Computed values

According to PBEsol on HSE06 geometries, Cu on Si's site in α-quartz SiO2 in P3221 (charge +1, spin 2, about C2 symmetry, nucleus: Si with 4 O at 1.59 to 1.69 Å, 3.36 Å from the atom with the most spin, mean of 2 alike) (remark: a lower, rearranged state exists) has an atomic spin population (Voronoi partitioning) of -0.005 electrons.
At the r2SCAN level, an O atom (bonded to 1 In and 2 Ga; 2.71 Å from the defect) at interstitial H (charge -1; as H on metal; nearest metals In at 2.1 Å, In at 2.1 Å, Zn at 2.7 Å, Ga at 2.7 Å and In at 2.7 Å) in am-InGaZnO₄ (remark: not checked against measurements; a learned potential made the glass; usually not the lowest form at this charge; without the cell's charged background, about 0.2 eV higher per unit of positive charge; with the core hole its sign may differ) shows an O 1s binding energy shift in the initial-state approximation, relative to the O mean in the pristine film of 0.23 eV and an initial-state O 1s core-level binding energy shift relative to the same atom in the defect-free structure of -0.20 eV.